{"compound": "LaCuSnS3", "space_group": "P21/m", "method": "HSE06 hybrid DFT", "remark": "doubtful: this method may have relaxed the cell to another structure than the given one", "lowest zone-center optical phonon frequency (negative if imaginary) [cm-1]": 48.16}
{"compound": "tetragonal WSe4", "space_group": "P4/mcc", "method": "DFT (PBEsol)", "lowest zone-center optical phonon frequency (negative if imaginary) [cm-1]": -167.0}